## OH-terminated amorphous Al₂O₃ (7.2 OH nm⁻²), reaction [C11H19O2]* + MoO2Cl2 → Cl* + [C11H19O2]MoO2Cl* at a full inhibitor layer of 2,2,6,6-tetramethyl-3,5-heptanedione (enol) (bound by Hthd + OH* → C11H19O2* + H2O; 1.8 per nm²), less one molecule per cell,, 1.11 nm² cell, gas at 10 Pa
transition-state theory on HSE06-D3(BJ)//r²SCAN+rVV10 results
remark: not checked against measurements; one patch of a glass that a learned potential made; the slab has a lower form; with estimated vibrations
log10 of the rate constant from the adsorbed state in s⁻¹ at 400 °C: 2.1

## an extra Pb atom in amorphous Si3N4, charge +1, mean over cells' lowest sites
r2SCAN results
remark: a learned potential made the glass; charge or spin leaves the guest in some cells; the guest binds to a flaw of the glass in some cells
net Bader charge of Pb: 1.05 e
total spin moment M_tot: 1 μ_B

## bare IrO2(110), surface Ir atom (bonded to 6 O; 1.2 Å below the surface's top heavy atom; one of 6 alike)
PBEsol ΔSCF on r²SCAN+rVV10 geometries results
remark: its lab check passed, but had no case like this; the thin slab distorts
Ir 4f7/2 core-level shift with respect to the substrate line: -0.16 eV

## monoclinic hafnia (space group P2₁/c, no. 14), Cᵢ, net spin 1 μB at charge -3 and 0 μB at charge -4, in a metastable form at charge -3
HISS results
remark: one charge is never the lowest (negative U); the same atoms are lower as another defect; an unsure charge correction; such barriers missed their lab check, and real ones can be far lower
classical electron capture barrier at charge -3 from the configuration coordinate diagram: 0.06 eV
electron capture barrier from Marcus theory (initial charge state -3): 0.07 eV

## additional F atom in a-TaN, mean over cells
r2SCAN results
remark: not checked against measurements; a learned potential made the glass
zero-point correction to the solution energy at the most stable site (from F2 gas): 0.03 eV

## As in place of one Si atom 3.3 Å below the Ni/Si-terminated NiSi(010) surface, axes b < a < c
RPBE on rescaled rev-vdW-DF2 geometries results
remark: the same calculation in rev-vdW-DF2 missed its lab check on pure metals
substitutional impurity formation energy (μ_As set by gaseous AsH₃ minus 3/2 H₂, μ_Si by bulk solid Si): 0.36 eV
segregation energy relative to the equivalent site 5.0 Å below the surface (negative if this site is favored): -0.01 eV

## GaP (gallium phosphide) (space group F4̄3m, no. 216), in tension along [110], other stresses relaxed
RPBE results
true stress at 1% elongation: 1.24 GPa
true stress at 2.5% elongation: 2.97 GPa
true stress at 5% elongation: 5.56 GPa
true stress at 7.5% elongation: 7.74 GPa
true stress at 10% elongation: 9.59 GPa
true stress at 12.5% elongation: 11.1 GPa

## gaseous IrF(CO), name: carbonylfluoroiridium
B2GP-PLYP-D3(BJ)//ωB97X-D3(BJ) results
remark: the singlet is spin-contaminated, so the true gap is probably about twice this
ΔE(triplet → singlet) excluding zero-point energy: 0.25 eV

## non-polar orthorhombic (Pbcn) HfO2 with Gd on 6.25% of the cation sites and compensating vacancies on 1.56% of the O sites, stress-free, one quasi-random Hf30Gd2O63 cell
HSE06 on r²SCAN+rVV10 geometries results
remark: not checked against measurements; 4f levels left out
calculated band gap (counting any defect levels): 5.0 eV

## Sr4In2N (space group I41/amd), r2SCAN structure
PBEsol + Boltzmann transport with a constant relaxation time results
remark: the same calculation in r2SCAN missed its lab check on Hall coefficients for a constant mean free path; so anisotropic that a polycrystal's value can lie far from the mean
ordinary R_H at 295 K (H ∥ a, low-field limit, negative if electron-like): 26.3 ×10⁻¹⁰ m³/C
low-field ordinary R_H (295 K, H ∥ c): 8.11 ×10⁻¹⁰ m³/C
orientation-averaged normal Hall coefficient at 295 K (low field, negative for n-type conduction): 20.3 ×10⁻¹⁰ m³/C

## amorphous oxide of In and Ga in the atomic ratio 3:1, O atom (bonded to 3 In and 1 Ga at 1.92 to 2.33 Å), defect-free, quenched sample 1
r²SCAN with semicore states results
remark: such values missed their lab check; a learned potential made the glass
¹⁷O C_Q: 0.97 MHz

## Cu (copper) (space group Fm3̄m, no. 225), (110) slab, 16.4 Å slab, relaxed in the 1×1 cell, cut between atomic planes 1.26 Å apart
r2SCAN results
work function Φ: 4.3 eV
expt.: work function 4.48 eV (fcc, single crystal, (110) face, photoemission)

## Ca/Si co-substituted wurtzite AlN with cation-site fractions of 8.33% Ca and 8.33% Si, (0001) film at +1% biaxial strain, one quasi-random Al40Ca4Si4N48 cell
r²SCAN+rVV10 results
remark: not checked against measurements
static dielectric constant in the c-plane, strain-clamped: 8.59
static relative permittivity ε_r along c at constant strain: 10.12

## gaseous PtHMe3, name: hydridotrimethylplatinum
ωB97X-D3(BJ) results
maximum bond angle θ(C-Pt-H): 177 °

## amorphous In-Ga-Zn oxide (In:Ga:Zn = 3:1:2), 36 In atoms, defect-free, quenched sample 6
r2SCAN results
remark: not checked against measurements; a learned potential made the glass
initial-state In 1s core-electron binding energy (CEBE) relative to the mean of all In atoms, averaged across the 17 with bonds to 5 O: 0.12 eV
initial-state In 1s core-electron binding energy (CEBE) relative to the mean of all In atoms, averaged across the 18 with bonds to 6 O: -0.12 eV

## the transition state of the gas-phase silylation Pt(CH3)2(cod) + SiH4 → Pt(SiH3)(CH3)(cod) + CH4, singlet path, step 1 of 2; cod: 1,5-cyclooctadiene
ωB97X-D3(BJ) results
d(Pt–C) for the bond broken by the reaction: 2.15 Å
Mayer bond order of the reaction's scissile Pt–C bond: 0.88
d(H–Si) for the bond broken by the reaction: 1.57 Å
Mayer bond order of the reaction's scissile H–Si bond: 0.72
d(Pt–Si) for the bond formed by the reaction: 2.68 Å
MBO of the Pt–Si bond that forms in the reaction: 0.34